At the PBE level, Si<sub>5</sub>GeN<sub>8</sub> (space group I-4, no. 82) shows an ω<sub>max</sub>(Γ) of the simulation cell of 921.1 1/cm and an enthalpy of mixing ΔH<sub>mix</sub> from the I-43d end members Si<sub>3</sub>N<sub>4</sub> and Ge<sub>3</sub>N<sub>4</sub> of 4.697 meV per atom.